With PBEsol, we obtain for Na2PdH5 [P4/mmm, tetragonal] a mass density of 2.83 g/cm³ and a DOS at E_F of 0.07 per eV per atom.
Calculations on KTa(BO3)2 [R-3, rhombohedral] with r2SCAN+rVV10 yield a heat of formation of -2.80 eV atom⁻¹.
With r²SCAN, we obtain for PbMo2S4 [R-3m, rhombohedral] a mass density of 5.86 g/cm³, a cohesive energy (E_coh) of 4.47 eV atom⁻¹ and a DOS at E_F of 0.123 per eV per atom.
Calculations on antifluorite Be2Si with r²SCAN yield a heat of formation of 0.25 eV atom⁻¹.
With r2SCAN+rVV10, we obtain for Ba2(IO3)(OH)3 [P31m, trigonal] a theoretical E_g of 3.72 eV.
Calculations on Lu3ZnC [Pm-3m, cubic] with PBEsol yield a magnetization M of 0.19 μ_B/atom.
With Boltzmann equation in PBEsol, we obtain for BeAuScS3 [P-3m1, trigonal] (temperature: 300) an isotropic average of κ_ph at T = 300 K from the Peierls-Boltzmann equation at the PBEsol level of 7.01 W/mK.
Calculations on Sr3Nb2O7 [I4/mmm, tetragonal] with r2SCAN+rVV10 yield a mass density of 5.59 g/cm³, a ΔE vs. competing phases of 8 meV/atom, a cohesive energy (E_coh) of 6.41 eV atom⁻¹ and a DOS at E_F of 0.21 per eV per atom.
Calculations on Li2MnZr2Br12 [P-31m, trigonal] with r2SCAN+rVV10 (remark: the magnetic order is undecided) yield a highest magnetic moment on any atom of 4.44 Bohr magnetons, a saturation magnetisation μ_0M_s of 0.12 T and an energetic preference for ferromagnetism over the lowest-lying alternative ordering of 0.0 meV per magnetic atom.
With PBEsol, we obtain for YRuAsO [P4/nmm, tetragonal] a mass density of 7.35 g/cm³ and a DOS at E_F of 0.24 per eV per atom.
Calculations on Cs3H2F [P4/mmm, tetragonal] with HSE06 yield a theoretical E_g (direct) of 4.21 eV.
Calculations on LiCaAl4 [F-43m, cubic] with r2SCAN, for the best-conducting or the mean polarisation (remark: above a zero of ε1 at 2.50 eV that is too damped to count) yield a lowest plasmon energy (best-conducting or mean polarization) of 13.45 eV.
With r²SCAN, we obtain for Ba2Pb [P63/mmc] a heat of formation of -0.70 eV atom⁻¹. Experiment gives Ba2Pb (Pnma) a formation enthalpy of -201 kJ/mol.
With r²SCAN, we obtain for NaTl8 [P6/mmm, hexagonal] a mass density of 10.28 g/cm³, a ΔE vs. competing phases of 21 meV/atom, a cohesive energy (E_coh) of 2.00 eV atom⁻¹ and a DOS at E_F of 0.48 per eV per atom.
With r2SCAN+rVV10 with independent particles and r2SCAN+rVV10's gap, at 589 nm, we obtain for CsScSe2 [R-3m, rhombohedral] (gap: own, wavelength: 589, thickness: 500) a refractive index at 589 nm (for photon energies below the direct gap) of 2.95 and a Δn at 589 nm (for hν < direct E_g) of 0.307.
With r²SCAN, we obtain for Hg2GeF6 [P-1, triclinic] a heat of formation of -2.10 eV atom⁻¹.
Calculations on SrPt3Be2 [P6/mmm, hexagonal] with r²SCAN yield a ρ(300 K) for 8 nm × 8 nm wire from r2SCAN of 6.8 μΩ cm.
Calculations on Chevrel phase HoMo6Se8 with r2SCAN+rVV10 yield a mass density of 7.55 g/cm³, a ΔE vs. competing phases of 16 meV/atom and a DOS at E_F of 0.47 per eV per atom.
With r²SCAN, we obtain for Y2BiSc3O9 [P6_3cm, hexagonal] an atomic volume of 13.7 Å3/atom.
With r²SCAN, we obtain for MoIrP [Pnma, orthorhombic] a Q_LSP (−ε′/ε″) at 450 nm of 0.00, a reflectance (450 nm) of 50 % and a polarization-dependent reflectance difference (450 nm) of 8 points.
Calculations on BaHfN2 [P4/nmm] with r2SCAN+rVV10 yield an energy separation between the highest and second-highest valence bands at the VBM k-point of 0.00 eV, a minimum interband spacing to the next-higher band over near-edge electron states of 0.11 eV and a closest approach in energy of the top valence band to the next lower band around the VBM of 0.00 eV.
With r2SCAN+rVV10, from the Fermi surface, we obtain for MoPb12S2 [R3m, rhombohedral] an average plasma frequency of 6.81 eV.
Calculations on Pb2SnCl6 [Pnma, orthorhombic] with HSE06 yield a theoretical E_g (direct) of 4.38 eV.
With r2SCAN, Reuss's bound at 300 K, we obtain for Dy2Pd3Ga5 [Ibam, orthorhombic] a B_R (300 K, r2SCAN) of 108.5 GPa.
Calculations on Zn4SBr6 [F-43m, cubic] with r2SCAN+rVV10 yield a magnetization M of 0.00 μ_B/atom.
Calculations on NaHfZr2N4 [Cmmm, orthorhombic] with r²SCAN yield a mass density of 7.59 g/cm³, a ΔE vs. competing phases of 22 meV/atom, a cohesive energy (E_coh) of 6.44 eV atom⁻¹ and a DOS at E_F of 0.14 per eV per atom.
Calculations on CaHg2F4 [I4/mmm, tetragonal] with DD-r2SCANH with spin-orbit coupling yield an excess of the smallest direct bandgap over the fundamental bandgap at the DD-r2SCANH level of 0.64 eV.
With r2SCAN+rVV10, we obtain for GaTeCl [Pnnm, orthorhombic] an average in-plane m_e* of 0.33 m_e.
Calculations on BiTeO3F [P21] with r²SCAN yield an optical permittivity ε_opt of 4.51.
With r²SCAN, we obtain for LuBe5 [P6/mmm, hexagonal] a heat of formation of -0.17 eV atom⁻¹.
With r²SCAN, we obtain for NaAlS2 [C2/c, monoclinic] an optical permittivity ε_opt of 3.90.
With r2SCAN+rVV10, we obtain for potassium tetrabromoindate (KInBr4) [Pnna, orthorhombic] a magnetization M of 0.00 μ_B/atom.